{"compound": "tetragonal Ba4SbTe2F", "space_group": "I4/mmm, #139", "method": "PBEsol", "elastic constant C33 [GPa]": 56.87, "elastic constant C44 [GPa]": 11.43, "Poisson's ratio (Hill average)": 0.244, "longitudinal speed of sound in a polycrystal [km/s]": 3.168, "transverse speed of sound in a polycrystal [km/s]": 1.843, "elastic Debye temperature [K]": 179.3}